Simulation summary

optB88-vdW gives Nb3B4 [Immm] (-2.4% biaxial strain in the (100) plane) an average DOS within approximately ±0.2 eV of the Fermi level of 0.285 states/eV per atom, a strain energy of 23.31 meV/atom and a mean in-plane stress (negative in compression) of -15.49 GPa.

WC gives VInSe2 [P-6m2] (+0.75% shear strain between [0001] and [1-100]) an average DOS within approximately ±0.2 eV of the Fermi level of 0.558 states/eV per atom and an average electron speed at the Fermi level of 3.501 10⁵ m/s.

DFT-PBEsol predicts that SnCoO2 [P63/mmc] has an average DOS within approximately ±0.2 eV of the Fermi level of 0.231 states/eV per atom, a G_H of 60.42 GPa, an E_VRH of 161.3 GPa, a single-crystal elastic constant C11 of 287.9 GPa, a single-crystal elastic constant C12 of 123.1 GPa and a single-crystal elastic constant C13 of 82.06 GPa.

LDA (VWN) predicts that TiVGe2Si2 [F222] has an average DOS within approximately ±0.2 eV of the Fermi level of 0.364 states/eV per atom.

DFT-r2SCAN gives Al2GaP3 [Immm] an average DOS within approximately ±0.2 eV of the Fermi level of 0.398 states/eV per atom.

DFT-PBEsol predicts that AlNiRuMn [F-43m] has an average DOS within approximately ±0.2 eV of the Fermi level of 0.665 states/eV per atom, an average electron speed at the Fermi level of 1.601 10⁵ m/s, a DOS spin polarization near E_F of 72.05 %, a G_H of 98.22 GPa, an E_VRH of 254.1 GPa and a single-crystal elastic constant C11 of 286.9 GPa.

DFT-r2SCAN gives Al2CuMo3 [Pm] (on the lattice of Ti3CuAl2) an average DOS within approximately ±0.2 eV of the Fermi level of 0.701 states/eV per atom, an isotropically averaged Drude plasma energy of 2.899 eV and a direction-averaged ρλ of 17.04 10⁻¹⁶ Ω m².

DFT-HSE06 predicts that Zn2LaBaSi2 [P-3m1] (+2% biaxial strain in the (0001) plane, other dimensions held) has an average DOS within approximately ±0.2 eV of the Fermi level of 0.478 states/eV per atom, a strain energy of 9.943 meV/atom and a mean in-plane stress (negative in compression) of 3.012 GPa.

DFT-PBEsol gives Mn2As [P4/nmm] (+3% uniaxial strain along [100]) an average DOS within approximately ±0.2 eV of the Fermi level of 0.597 states/eV per atom, a DOS spin polarization near E_F of -26.82 %, a largest atomic spin magnetic moment of 2.891 μB, a strain energy of 2.141 meV/atom and a longitudinal stress in uniaxial tension (+) or compression (−) of 1.831 GPa. Experiment gives unstrained Mn2As (Cu2Sb (C38) type, P4/nmm) an ordered moment of 3.5 μB (for Mn, 298 K, B site, neutron diffraction).

rev-vdW-DF2 predicts that Sn2PdLaSi [I4mm] has an average DOS within approximately ±0.2 eV of the Fermi level of 0.295 states/eV per atom.

DFT (LDA) predicts that GeS [Cmcm] has an average DOS within approximately ±0.2 eV of the Fermi level of 0.076 states/eV per atom.

WC gives NiMn3 [Pm-3m] (remark: doubtful) an average DOS within approximately ±0.2 eV of the Fermi level of 1.335 states/eV per atom and an average electron speed at the Fermi level of 2.718 10⁵ m/s.

DFT (LDA) gives rock-salt ScS [Fm-3m] (+1.2% uniaxial strain along [110]) an average DOS within approximately ±0.2 eV of the Fermi level of 0.483 states/eV per atom, an average electron speed at the Fermi level of 7.743 10⁵ m/s, a strain energy of 1.036 meV/atom and a longitudinal stress in uniaxial tension (+) or compression (−) of 1.590 GPa.

PBEsol+U gives YBaB2O6 [R-3] (on the lattice of BaScB2O6) an average DOS within approximately ±0.2 eV of the Fermi level of 0.793 states/eV per atom.

DFT-r2SCAN gives GaCu2Zr [Fm-3m] (-2.25% uniaxial strain along [111], other dimensions held) an average DOS within approximately ±0.2 eV of the Fermi level of 0.277 states/eV per atom, an average electron speed at the Fermi level of 7.935 10⁵ m/s, a strain energy of 5.602 meV/atom and a longitudinal stress in uniaxial tension (+) or compression (−) of -5.763 GPa.

DFT-HSE06 gives Ru3CaB2 [P6/mmm] (on the lattice of CaCo3B2) an average DOS within approximately ±0.2 eV of the Fermi level of 0.528 states/eV per atom.

DFT-PBEsol gives CuLa [P63/mmc] (on the lattice of LaIr) an average DOS within approximately ±0.2 eV of the Fermi level of 1.292 states/eV per atom, an isotropically averaged Drude plasma energy of 4.250 eV, an unscreened plasma energy in the basal plane of 4.490 eV, an unscreened plasma frequency along c of 3.724 eV, a direction-averaged ρλ of 11.12 10⁻¹⁶ Ω m² and an in-plane ρλ product of 9.815 10⁻¹⁶ Ω m².

DFT (LDA) predicts that Au5IrCr2 [I4/mmm] has an average DOS within approximately ±0.2 eV of the Fermi level of 0.669 states/eV per atom, a DOS spin polarization near E_F of 72.12 % and a largest atomic spin magnetic moment of 3.513 μB.

HISS+SOC predicts that Ba2Ga3Si [P-6m2] has an average DOS within approximately ±0.2 eV of the Fermi level of 0.415 states/eV per atom.

DFT-r2SCAN gives TiSn2 [Fddd] an average DOS within approximately ±0.2 eV of the Fermi level of 0.401 states/eV per atom, an isotropically averaged Drude plasma energy of 4.111 eV and a direction-averaged ρλ of 18.16 10⁻¹⁶ Ω m².

DFT-HSE06 predicts that Ba4GeP [P4/mmm] (+5.4% shear strain between [110] and [001]) has an average DOS within approximately ±0.2 eV of the Fermi level of 0.547 states/eV per atom, a strain energy of 2.964 meV/atom and a shear stress component of 0.438 GPa.

r2SCAN+SOC gives Ir3W [Pm-3m] an average DOS within approximately ±0.2 eV of the Fermi level of 0.650 states/eV per atom.

DFT-r2SCAN predicts that Mo3V3Ge2Si [P-62m] has an average DOS within approximately ±0.2 eV of the Fermi level of 0.455 states/eV per atom.

DFT-r2SCAN gives AlZr2Sc [I4/mmm] an average DOS within approximately ±0.2 eV of the Fermi level of 1.083 states/eV per atom, an average electron speed at the Fermi level of 3.331 10⁵ m/s, an isotropically averaged Drude plasma energy of 4.330 eV, an unscreened plasma energy in the basal plane of 4.775 eV, an unscreened plasma frequency along c of 3.263 eV and a direction-averaged ρλ of 9.981 10⁻¹⁶ Ω m².